Simulation summary

* slab model of the orthorhombic Pca21 Hf₀.₅Zr₀.₅O₂ (101) surface (free-standing, 8 cation layers), polar axis c, Hf and Zr in alternate planes, with 3 × (O added as a peroxide) on each face per 37 Å² cell: r2SCAN+rVV10 (remark: not checked against measurements) cation Bader charge averaged over cation layer 1 (layer 1 at the positive polar face) 2.63 e, cation Bader charge averaged over cation layer 2 (layer 1 at the positive polar face) 2.64 e, cation Bader charge averaged over cation layer 3 (layer 1 at the positive polar face) 2.66 e, cation Bader charge averaged over cation layer 4 (layer 1 at the positive polar face) 2.67 e, cation Bader charge averaged over cation layer 5 (layer 1 at the positive polar face) 2.67 e, cation Bader charge averaged over cation layer 6 (layer 1 at the positive polar face) 2.69 e